DFT results

Formula; Symmetry; System; expt.; Method; Remark; Net magnetic moment [μB/atom]
tetragonal Mn2PtNi5; P4/mmm, No. 123; -; -; AM05; -; 1.1
tetragonal Co3Cu; I4/mmm, No. 139; (110) in-plane biaxial strain of -1.6%; -; DFT (PBEsol); -; 1.2
tetragonal FeIr2Ni4Ge; P4/mmm, No. 123; (100) plane strained biaxially by -1.5%, remaining dimensions unchanged; -; DFT (PBE); -; 0.7
monoclinic Na2VAlO4; C2/m, No. 12; FM; -; DFT (PBE); -; 0.2
TiTaCo8Cu2; R3m; -2% uniaxial strain along [0001]; -; vdW-DF-C09; doubtful; 0.5
orthorhombic MnFePtNi; Pmmm, No. 47; +2.25% [100]/[010] shear strain; -; DFT (PBEsol); -; 0.0
B2 MnZn; Pm-3m; -; -; MS2; -; 0.0
tetragonal La2ScFeO6; P4/mmm, No. 123; at p = 3 GPa; -; DFT (PBE); -; 0.2
CuMnSb; I-4m2; -3% uniaxial strain along [100]; -; revTPSS; -; 0.0
rhombohedral Li3CuF6; R-3, No. 148; -; -; HSE06 hybrid DFT; -; 0.2
tetragonal MnFe3; P4/mmm, No. 123; -; -; rSCAN; -; 1.9
rhombohedral Ba3CaMn4O12; R32, No. 155; -; -; r2SCAN meta-GGA; -; 0.6
Ta2Cr3CN4; P3m1; -; -; DFT (PBE); -; 0.1
SrBaRu2O6; Fm-3m; -; -; DFT (PBEsol); doubtful; 0.3
tetragonal MnFeCoNi; P4mm, No. 99; -; MnFeCoNi (fcc, Fm-3m): saturation moment per atom = 0.19 μB (as-cast, not at 0 K); DFT (PBEsol); -; 0.9
rhombohedral In2CdMnCl6; R3, No. 146; -; -; DFT (PBEsol); -; 0.5
trigonal SnReS2Se2; P3m1, No. 156; -; -; DFT-LDA; -; 0.1
ZrCr3N4; Cmmm; at 3 GPa; -; DFT (PBE); -; 1.0
Fe3NiB2; Fmm2; +2% biaxial strain in the (001) plane; -; DFT-LDA; -; 0.8
FeCoB; Ima2; -; -; DFT-LDA; -; 0.9
tetragonal CeRhIn5; P4/mmm, No. 123; (001) in-plane biaxial strain of -3.6%; -; DFT (PBEsol); -; 0.1
orthorhombic WMo2CoB3; Cmcm, No. 63; -; -; DFT (PBE); -; 0.0
Mg5CuO6; Cmmm; -; -; BLYP; -; 0.0
Ni2In-type MnCoSi; P63/mmc; on the lattice of MnCoGe; -; SCAN; -; 1.4
rhombohedral Eu2STe; R-3m, No. 166; -; -; SCAN; -; 3.5
trigonal CrMnTe2; P-3m1, No. 164; -; -; DFT (PBEsol); -; 1.8
orthorhombic Mn4SeTe3; Pmm2, No. 25; +3.6% [100]/[001] shear strain; -; vdW-DF-cx; -; 0.0
monoclinic Li4Ti5Mn3O16; Cm, No. 8; -; -; PBE+U; -; 0.2
orthorhombic TiTaAl4; F222, No. 22; -; -; DFT (PBE); -; 0.1
FePtNi2; R-3m; -; -; DFT (PBEsol); -; 1.1
tetragonal Ba2RuTaO6; P4/mmm, No. 123; -; -; r2SCAN meta-GGA; -; 0.1
rhombohedral TiV2Co9; R3m, No. 160; -; -; DFT (PBE); -; 0.0